Simulation summary

4H-carborundum, O interstitial defect (Oᵢ), μ_tot(q = -1) = 1 μB, μ_tot(q = -2) = 0 μB, q = -1 in a metastable atomic configuration / HISS (remark: one charge is never the lowest (negative U); such barriers missed their lab check, and real ones can be far lower) / electron capture barrier Eb (classical, CCD, initial charge state q = -1): 0.04 eV
beta-Si3N4 [P63/m], vanadium (V, which isn't a vacancy) on Si's site, net spin 1 μB at charge 0 and 2 μB at charge -1 / r²SCAN (remark: such barriers missed their lab check, and real ones can be far lower) / electron capture barrier Eb (classical, CCD, initial charge state q = 0): 1.31 eV / ΔEb for e⁻ capture (Marcus), initial charge state 0: 1.23 eV / Marcus barrier for hole capture in charge state -1: 0.93 eV
monoclinic hafnium(IV) oxide [No. 14], Ir-for-Hf substitution (IrHf), spin state with total moment 1 μB for defect charge -2 and 0 μB for defect charge -3 / HISS (remark: one charge is never the lowest (negative U); such barriers missed their lab check, and real ones can be far lower) / electron capture barrier Eb (classical, CCD, initial charge state q = -2): 0.04 eV / ΔEb for e⁻ capture (Marcus), initial charge state -2: 0.06 eV
β-gallium sesquioxide [C2/m], technetium dopant on a gallium site, on the Ga site with 6 O neighbours at a mean 2.00 Å, net spin 2 μB at charge +2 and 3 μB at charge +1 / DD-r2SCAN (remark: the host also self-traps holes; from an extrapolated curve; such barriers missed their lab check, and real ones can be far lower) / classical hole capture barrier at charge +1 from the configuration coordinate diagram: 0.02 eV
hexagonal La2O3 [P-3m1], Mn on La's site, net spin 2 μB at charge +4 and 1 μB at charge +3 / HISS (remark: the spin is unsure; may be a broken-symmetry spin state; the host also self-traps holes; such barriers missed their lab check, and real ones can be far lower) / classical hole capture barrier at charge +3 from the configuration coordinate diagram: 0.01 eV / Marcus barrier for hole capture in charge state +3: 0.01 eV
gallium monoarsenide, Ru-for-Ga substitution (RuGa), spin state with total moment 1 μB for defect charge 0 and 2 μB for defect charge -1 / HISS (remark: the spin is unsure; from an extrapolated curve; such barriers missed their lab check, and real ones can be far lower) / electron capture barrier Eb (classical, CCD, initial charge state q = 0): 0.27 eV / classical hole capture barrier at charge -1 from the configuration coordinate diagram: 1.03 eV
elemental silicon, S at a substitutional site (SSi), spin state with total moment 1 μB for defect charge +1 and 0 μB for defect charge 0 / r²SCAN (remark: from an extrapolated curve; such barriers missed their lab check, and real ones can be far lower) / electron capture barrier Eb (classical, CCD, initial charge state q = +1): 0.73 eV
aluminium nitride, Ge-for-N substitution (GeN), spin state with total moment 1 μB for defect charge 0 and 0 μB for defect charge -1 / HSE (remark: from an extrapolated curve; such barriers missed their lab check, and real ones can be far lower) / classical hole capture barrier at charge -1 from the configuration coordinate diagram: 1.94 eV